Calculated properties

r2SCAN on r2SCAN+rVV10 geometries predicts that a surface Cu atom (bonded to 9 Cu, and to Ge of the adsorbate; level with the adsorbate-free surface's top heavy atom; one of 3 alike) beside reacted GeCl2 (split into Ge (on Cu) and 2 × Cl (on Cu)) on clean (111) surface of copper (at a coverage of 1.14/nm²) (remark: other products may be lower) has a Bader effective charge of copper in the ground state of -0.10 e and an atoms-in-molecules (AIM) charge on Cu with the core vacancy present and its charge counted of 0.39 e.